First-principles data

Cd5MgTe6 in P2
functional: DSH
computed widest gap near the Fermi level: 2.142 eV
computed gap between filled and empty levels: 2.142 eV

orthorhombic-II HfO2, Ag incorporated on the Hf sublattice, 1 in 8
functional: r2SCAN meta-GGA
lattice constant a: 5.611 Å
lattice constant b: 3.328 Å
lattice constant c: 6.461 Å
mean distance from the doped site to its 9 nearest neighbours: 2.395 Å
change in volume per atom: 1.495 %

Al4YMg, (100)-oriented film, about 9 Å thick ({11-20} on the underlying hexagonal axes), with Cd for the outermost Mg
functional: HSE06 hybrid DFT
computed band gap: 0.00 eV

GaCu2NiSc4 in R-3m
functional: HSE06 hybrid DFT
density of states within about 0.2 eV of the Fermi level: 0.558 states/eV per atom

InTi3N2 in P6_3/mmc, neutral H interstitial, 48-atom cell, from the pure elements
functional: MACE-MPA-0 (machine-learned potential)
formation energy: 0.19 eV

Sr3Al2Si2 in Immm, (010) surface, 11.9 Å film
functional: HSE06 hybrid DFT
work function: 3.34 eV

ordered In0.25Al0.75P in Pc, Zn incorporated on the In sublattice, 1 in 4
functional: r2SCAN meta-GGA
lattice constant a: 7.542 Å
lattice constant b: 6.812 Å
lattice constant c: 7.521 Å
mean distance from the doped site to its 4 nearest neighbours: 2.383 Å
change in volume per atom: -1.529 %

Sn3HgSbAs in P2_1/m, (0 1 0) face, 4.1 Å film
functional: r2SCAN meta-GGA
computed band gap: 0.00 eV